First-principles data

formula & method & remark & reaction energy with each species adsorbed separately [eV] \\
\hline
splitting of CH$_3$NC(CH$_3$)(O)NCH$_3$* into co-products CH$_3$NC(CH$_3$)O* and CH$_3$N* on the (10$\bar{1}$5) face of ruthenium & rev-vdW-DF2 & not checked against measurements & -1.43 \\
elementary step Mo(C$_2$H$_5$)Br$_3$* + * → Mo(C$_2$H$_4$)Br$_3$* + H* on Mo(110) & RPBE//rev-vdW-DF2 & this method puts whole depositions too far uphill & -0.50 \\